Q: What does RPBE give for an adsorbed C monomer on clean NiSi(010) (Miller indices referred to the Pnma cell with shortest edge b) (remark: the same calculation in r2SCAN+rVV10 missed its lab check on barriers; probably depends on the cell's size; the thin slab distorts; the surface is metastable, as it has a lower form)?
A: The hopping diffusion barrier in the easiest direction is 0.860 eV.